First-principles data

r²SCAN+rVV10 predicts that a-Si₀.₆₂Al₀.₁₈P₀.₁₃Mg₀.₀₇O₁.₉₀₅ (remark: a learned potential made the glass; this method failed its lab check; its conductivities tend to be low) has a κAF at 600 K of 1.08 W m-1 K-1.
r²SCAN+rVV10 predicts that amorphous Hf55Zr26Ti19 oxide (remark: a learned potential made the glass; this method failed its lab check; its conductivities tend to be low) has a κAF at 600 K of 1.07 W m-1 K-1.
r²SCAN+rVV10 gives a-Si₀.₆₁Y₀.₃₉OxNy (N/(N+O) = 0.14) (remark: a learned potential made the glass; this method failed its lab check; its conductivities tend to be low) a κAF at 600 K of 0.918 W m-1 K-1.
r²SCAN+rVV10 gives amorphous In82Zn12W6 oxide (remark: a learned potential made the glass; this method failed its lab check; its conductivities tend to be low) a κAF at 600 K of 0.844 W m-1 K-1.
r²SCAN+rVV10 predicts that amorphous Si79H21 at 2.191 g/cm³ (remark: a learned potential made the glass; this method failed its lab check; its conductivities tend to be low) has a κAF at 600 K of 0.676 W m-1 K-1.
r²SCAN+rVV10 predicts that amorphous As21Ge21S58 (remark: a learned potential made the glass; this method failed its lab check; its conductivities tend to be low) has a κAF at 100 K of 0.162 W m-1 K-1, a κAF at 150 K of 0.180 W m-1 K-1, a κAF at 200 K of 0.190 W m-1 K-1, a κAF at 250 K of 0.196 W m-1 K-1, a κAF at 400 K of 0.204 W m-1 K-1 and a κAF at 500 K of 0.206 W m-1 K-1.
r²SCAN+rVV10 gives a-Sb₅₃Se₂₁Te₂₆ (remark: a learned potential made the glass; this method failed its lab check; its conductivities tend to be low) a κAF at 600 K of 0.168 W m-1 K-1.
r²SCAN+rVV10 predicts that a-Sn₀.₃₆In₀.₂₈Zn₀.₁₈Zr₀.₁₈O₁.₆₈ (remark: a learned potential made the glass; this method failed its lab check; its conductivities tend to be low) has a κAF at 600 K of 0.974 W m-1 K-1.
r²SCAN+rVV10 predicts that a-As₂₇Ge₂₇S₂₆Se₂₀ (remark: a learned potential made the glass; this method failed its lab check; its conductivities tend to be low) has a κAF at 100 K of 0.158 W m-1 K-1, a κAF at 150 K of 0.171 W m-1 K-1, a κAF at 200 K of 0.176 W m-1 K-1, a κAF at 250 K of 0.179 W m-1 K-1, a κAF at 400 K of 0.182 W m-1 K-1 and a κAF at 500 K of 0.183 W m-1 K-1.
r²SCAN+rVV10 gives a-Si (2.285 g/cc) (remark: a learned potential made the glass; this method failed its lab check; its conductivities tend to be low) a κAF at 100 K of 0.504 W m-1 K-1, a κAF at 150 K of 0.662 W m-1 K-1, a κAF at 200 K of 0.750 W m-1 K-1, a κAF at 250 K of 0.801 W m-1 K-1, a κAF at 400 K of 0.867 W m-1 K-1 and a κAF at 500 K of 0.884 W m-1 K-1.
r²SCAN+rVV10 gives a-Zn₀.₅₆In₀.₄₄O₁.₂₂ (remark: a learned potential made the glass; this method failed its lab check; its conductivities tend to be low) a κAF at 600 K of 0.865 W m-1 K-1.
r²SCAN+rVV10 predicts that a-C–H (92 at.% C and 8 at.% H, 2.359 g/cc) (remark: a learned potential made the glass; this method failed its lab check; its conductivities tend to be low) has a κAF at 100 K of 0.438 W m-1 K-1, a κAF at 150 K of 0.805 W m-1 K-1, a κAF at 200 K of 1.17 W m-1 K-1, a κAF at 250 K of 1.50 W m-1 K-1, a κAF at 400 K of 2.22 W m-1 K-1 and a κAF at 500 K of 2.51 W m-1 K-1.
r²SCAN+rVV10 gives a-Si₀.₅₂Al₀.₃Y₀.₁₈O₁.₇₆ (remark: a learned potential made the glass; this method failed its lab check; its conductivities tend to be low) a κAF at 600 K of 1.09 W m-1 K-1.
r²SCAN+rVV10 predicts that a-Y₀.₇₂Al₀.₁₅Hf₀.₁₃O₁.₅₆₅ (remark: a learned potential made the glass; this method failed its lab check; its conductivities tend to be low) has a κAF at 600 K of 1.03 W m-1 K-1.
r²SCAN+rVV10 predicts that a-Si₀.₅₂Y₀.₃₇Al₀.₁₁O₁.₇₆ (remark: a learned potential made the glass; this method failed its lab check; its conductivities tend to be low) has a κAF at 100 K of 0.407 W m-1 K-1, a κAF at 150 K of 0.545 W m-1 K-1, a κAF at 200 K of 0.637 W m-1 K-1, a κAF at 250 K of 0.703 W m-1 K-1, a κAF at 400 K of 0.815 W m-1 K-1 and a κAF at 500 K of 0.855 W m-1 K-1.
r²SCAN+rVV10 gives amorphous Al57Ca43 oxide (remark: a learned potential made the glass; this method failed its lab check; its conductivities tend to be low) a κAF at 100 K of 0.528 W m-1 K-1, a κAF at 150 K of 0.753 W m-1 K-1, a κAF at 200 K of 0.903 W m-1 K-1, a κAF at 250 K of 1.01 W m-1 K-1, a κAF at 400 K of 1.17 W m-1 K-1 and a κAF at 500 K of 1.22 W m-1 K-1.